gaseous PH2I, name: iodophosphine; r2SCAN-D4//ωB97X-D3(BJ) (remark: this method's mean absolute error is over its lab check's limit); IP_vert 9.17 eV